| compound | space group | theory | θ_D from the mean sound velocity [K] |
|---|---|---|---|
| Hf₂CoSi₂ | No. 12 | DFT-PBEsol | 421.0 |
| HgSb₂Se₂Cl₂ | No. 12 | DFT-PBEsol | 133.9 |
| MoNb₂W₅ | No. 63 | PET-OMat-S (machine-learned potential) | 340.0 |
| BaCuGa2 | Cmcm | DFT-PBEsol | 247.0 |